CuNbSc (P4/nmm) by DFT-r2SCAN => Nb quadrupolar coupling constant CQ (absolute value) 48.5 MHz, highest zero-field quadrupole resonance frequency of the Nb nuclei 8.08 MHz, electric field gradient (EFG) Vzz at copper nuclei -0.57 ×10²¹ V/m², copper electric field gradient (EFG) asymmetry parameter 0.00, Cu quadrupolar coupling constant CQ (absolute value) 3.04 MHz, highest zero-field quadrupole resonance frequency of the Cu nuclei 1.52 MHz
SnSc2Rb2S6 (C2/m), Sn-119 Moessbauer spectrometry by r2SCAN+rVV10 => Sn Mössbauer isomer shift with respect to CaSnO3 or SnO2 1.04 mm/s, Sn quadrupole splitting 0.15 mm/s, electric field gradient (EFG) Vzz at tin nuclei -1.75 ×10²¹ V/m², tin electric field gradient (EFG) asymmetry parameter 0.45
TlHIBr (R3m) by r2SCAN+rVV10 => average Bader charge of Tl 0.64 e, average Bader charge of H 0.23 e, average Bader charge of I -0.50 e, average Bader charge of Br -0.38 e
IrRh6Fe (P4/mmm) by DFT-r2SCAN => plasma energy 4.93 eV, √⟨v_F²⟩ 4.05 ×10⁵ m/s, bulk resistivity × electron mean free path 9.04 ×10⁻¹⁶ Ω m², lowest free-carrier plasma energy 4.66 eV, largest principal value of ωp 5.07 eV, resistivity–mean free path product along the best axis 8.90 ×10⁻¹⁶ Ω m²
MgNa2GeSe4 (I-42m) by DFT-HSE06 => calculated VBM–CBM gap 2.5 eV
GeF3 (Fm-3m) by DFT-r2SCAN => effective mass of electrons 0.54 m₀
GaCdAg2F8 (P2/m) by DFT-r2SCAN => saturation magnetic polarisation Js 0.068 T
Ca3Ir8B6 (Fmmm) by DFT-r2SCAN => absorption cross section per unit volume of a small sphere in water from 400 to 700 nm 14 μm²/μm³, absorption cross section per unit volume of a small sphere in water from 700 to 1350 nm 5.0 μm²/μm³